Calculated properties

Calculations on the O-O pair (interstitial O) in Ru [P63/mmc] (96-site supercell) with r2SCAN (remark: not checked against measurements; the interaction reaches far, so further shells and periodic images may matter) yield a binding energy (most stable structure identified, positive for attraction and negative for repulsion) of 0.449 eV. Calculations on YCu2Si2 [I4/mmm] with PBEsol (remark: not checked against measurements) yield a G/A (ballistic) across (001) of 0.507 ×10¹⁵ S/m², a G/A (ballistic) across (100) of 0.475 ×10¹⁵ S/m², a G/A (ballistic) across (110) of 0.453 ×10¹⁵ S/m², a G/A (ballistic) across (101) of 0.483 ×10¹⁵ S/m², a G/A (ballistic) across (111) of 0.457 ×10¹⁵ S/m² and an orientation-averaged ballistic conductance per unit area of 0.486 ×10¹⁵ S/m². With rev-vdW-DF2, we obtain for the band of the Si-H stretch of SiH bonded to three Si (one mode per cell) at the reacting site before the step Cl* + H* → HCl(g) (at the two atoms of one dimer (Si-Cl and Si-H)) on otherwise clean Si(001)-2×1 (2.4 nm² cell) a harmonic frequency of 2096 cm^-1. With binary-encounter-Bethe (BEB) theory on Hartree-Fock orbitals with an ωB97M-V threshold, we obtain for gaseous Pd(acac)2 (name: bis(acetylacetonato)palladium) (remark: not checked against measurements; Hartree-Fock's electronic state may differ from DFT's) a peak electron-impact TICS of 31.9 Å² and an electron energy at the peak of the ionisation cross section of 85 eV. Calculations on (Zn, Si)-codoped w-Al0.75Sc0.25N with Zn on 8.33% and Si on 8.33% of cation sites (fully relaxed, single Al28Sc12Si4Zn4N48 SQS) with LDA (remark: the same calculation in r2SCAN+rVV10 missed its lab check) yield a square of the thickness-mode electromechanical coupling factor kt of 16.5 %. With r2SCAN+rVV10, we obtain for HCOOH on 4H-polytype SiC(0001) whose top Si atoms each carry one OH (molecular adsorbate, areal density 1.02 nm⁻²) (remark: an idealized termination) a total Bader charge summed over the adsorbate atoms, net of nuclear charge of -0.02 e and a shift in the local vacuum level above the surface upon adsorption of 0.00 eV. Calculations on the MgCl⁺ + NH2 + 2e⁻ channel in electron ionization of gas-phase MgCl(NH2) with ωB97M-V//ωB97X-D3(BJ) (remark: not checked against measurements) yield a minimum energy thermochemically required for the reaction at 0 K of 11.23 eV. With r2SCAN, we obtain for an H atom (neighbours Zn at 1.72 Å (which has 3 O), In at 2.10 Å (5 O); nearest O at 2.60 and 2.63 Å; H at 1.74 Å) with the most spin in its sphere at an O vacancy holding two H (charge +1; as two H on metals; the missing O was bonded to 4 In and 1 Zn; nearest metals Zn at 1.9 Å, In at 2.4 Å, In at 2.6 Å, In at 2.8 Å and In at 2.8 Å) in amorphous InZnO_x (In/Zn = 5/1) (remark: a learned potential made the glass; the structure isn't a minimum in HSE06; this form is never the stable one in HSE06) a s-projected atomic spin population (PAW sphere) of 0.157 electrons. Calculations on wurtzite AlN with zirconium substituted on 12.5% of cation sites and a compensating cation-vacancy concentration of 4.17% of cation sites (fully relaxed, one Al40Zr6N48 SQS, lowest unconstrained polarization switching pathway found for 48 f.u.) with LDA (remark: not checked against measurements) yield a polarization switching barrier of 68.1 meV per formula unit. With rev-vdW-DF2, we obtain for the reaction SiOCH3* → CH3O* + Si* on Si-terminated NbSi2(10-12) (remark: not checked against measurements) an energy of reaction with all species adsorbed separately of -0.10 eV. With r2SCAN ΔSCF on r2SCAN+rVV10 geometries, we obtain for a surface Hf atom (bonded to 5 F and 4 O; 2.1 Å below the surface's top heavy atom; one of 3 alike) of fluorinated monoclinic HfO2(-111), with 18.3 F per nm² (remark: its lab check passed, but had no case like this; the surface is metastable, as it has a lower form; its calibration, in a metal, may not carry over; less sure for a transition metal in a compound) a Hf 4f7/2 binding energy (referenced to the vacuum level, calibrated to one measured line) of 25.17 eV. Calculations on a Zn atom (bonded to 4 O; 2.85 Å from the defect) at interstitial H (charge +1; as a hydroxyl; nearest metals Zn at 2.4 Å, Ga at 2.5 Å, Zn at 2.6 Å, Zn at 2.8 Å and Zn at 2.9 Å) in a-InGaZnO (In:Ga:Zn = 1:3:6) with r2SCAN (remark: not checked against measurements; a learned potential made the glass; without the cell's charged background, about 0.2 eV higher per unit of positive charge; with the core hole its sign may differ) yield a Zn 1s BE shift (initial state only) vs. mean Zn BE of the defect-free film of 0.17 eV and a ΔEB(Zn 1s, initial state) with respect to the same site in the defect-free cell of 0.04 eV.